rev-vdW-DF2 predicts that the step Ta(CH3)Cl4* + H* → TaCl4* + CH4* on Al3Ta(110) with Al termination has a Ta-C separation at the saddle point for the dissociating bond of 2.46 angstrom, a TS C···H distance (bond formation) of 1.38 angstrom, a rigid-slab imaginary frequency at the first-order saddle point, given as a positive number of 746 1/cm, a total net Bader charge of the adsorbed species in the TS geometry of -1.85 e and a zero-point energy correction to the forward activation energy of 0.03 eV.